{"formula": "polar Pca2₁ phase of Hf0.5Zr0.5O2 with 6.25 cat.% La and compensating vacancies on 1.56% of O sites", "case": "(001) epitaxial film, +3% biaxial strain, alloy modeled by one Hf15Zr15La2O63 SQS, polarization reversal of 32 formula units along the lowest path found without constraints", "xc": "HSE06 on r2SCAN+rVV10 geometries", "computed band gap (at the transition state) [eV]": 5.02}